According to PBEsol, a (11-20)-oriented surface of NiGeO3 in R-3, No. 148 (4.9 Å film) has an electron affinity χ of 5.96 eV. At the rVV10 level, ordered PtS0.75Se1.25 in Cm, No. 8 shows a volume of 20.8 Å^3/atom.